First-principles data

Ni7PdSi8 (space group P-1) by r2SCAN -> elastic modulus c<sub>24</sub> -0.5 GPa, elastic modulus c<sub>25</sub> 0.2 GPa, elastic modulus c<sub>26</sub> 4.6 GPa, elastic modulus c<sub>34</sub> -0.4 GPa, elastic modulus c<sub>35</sub> -0.1 GPa, elastic modulus c<sub>36</sub> 9.9 GPa
monoclinic copper metavanadate (space group C2/c, No. 15) by r2SCAN -> elastic modulus c<sub>46</sub> -10.2 GPa
LaMoBO6 (space group P21) by r2SCAN -> elastic modulus c<sub>44</sub> 52.5 GPa, elastic modulus c<sub>55</sub> 30.3 GPa, elastic modulus c<sub>66</sub> 23.3 GPa, elastic modulus c<sub>15</sub> -7.8 GPa, elastic modulus c<sub>25</sub> -6.4 GPa, elastic modulus c<sub>35</sub> 5.0 GPa
monoclinic La<sub>3</sub>Ge<sub>3</sub>Cl<sub>2</sub> (space group C2/m, No. 12) by r²SCAN+rVV10 -> elastic modulus c<sub>11</sub> 106 GPa, elastic modulus c<sub>12</sub> 46.3 GPa, elastic modulus c<sub>13</sub> 32.6 GPa, elastic modulus c<sub>22</sub> 108 GPa, elastic modulus c<sub>23</sub> 46.7 GPa, elastic modulus c<sub>33</sub> 107 GPa